Formula; Method; Remark; WF_eff [eV]
crystalline MoN on amorphous ZrO2 with 7 O/nm² between them; r2SCAN meta-GGA; "a learned potential made the glass; this method failed its lab check"; 5.426